Calculated properties

We ran HSE12 on a thin film exposing the (112̄0) face of Rh₂CoAl (about 8 Å thick, with Pt for the outermost Al) (remark: doubtful) and found that its vacuum work function is 4.5 eV.

When the (112̄0) facet of Ba₂PtGa (space group R3m, no. 160) (6.7 Å film) is calculated with DFT (r2SCAN), the vacuum work function is 2.4 eV.

When the (001) facet of Ag₃Te₂ (space group P4̄2₁m, no. 113) (15.4 Å film) is calculated with DFT (PBEsol), the vacuum work function is 5.0 eV.

We ran DFT (PBEsol) on the (112̄0) facet of VMo₂CrN₄ (space group P6̄m2, no. 187) (6.9 Å film) and found that its vacuum work function is 4.2 eV.